Computed values

crystal & space group & case & method & result \\
\hline
GeSnO$_3$ & R3m & - & RPA@r²SCAN & enthalpy of formation -1.5 eV atom⁻¹ \\
PdAu$_3$Ga$_6$ & P3m1 & at 4 GPa & MS-PBEl & calculated band gap 0.0 eV \\